With r2SCAN meta-GGA, we obtain for PtCoY₄ [C2/c] a magnitude of the spin contribution to the yttrium magnetic moment in the presence of SOC of 0.15 μB and a magnitude of the spin contribution to the cobalt magnetic moment in the presence of SOC of 1.14 μB.